Within RPBE//rev-vdW-DF2, the overall reaction TiCl4(g) + 3 SiH3N(CH3)2(g) = TiSi(s) + 3 HN(CH3)2(g) + 2 SiCl2(g) + 3 H2(g) (remark: this method missed its lab check, putting depositions too far uphill) is found to have an electronic energy of reaction of 3.20 eV, a ΔrG at 200 °C, pi = 1 bar for every gas of 0.79 eV, a ΔrG at 300 °C, pi = 1 bar for every gas of 0.29 eV and a ΔrG at 400 °C, pi = 1 bar for every gas of -0.21 eV. CH3F on the Ni/Si-terminated (111) surface of NiSi was studied in detailed balance with unit sticking on r²SCAN+rVV10//rev-vdW-DF2 (remark: the same calculation in rev-vdW-DF2 missed its lab check on binding energies), where its log10 k_des (s⁻¹) at 200 °C equals 11.5, its log10 k_des (s⁻¹) at 300 °C equals 11.9 and its log10 k_des (s⁻¹) at 400 °C equals 12.1.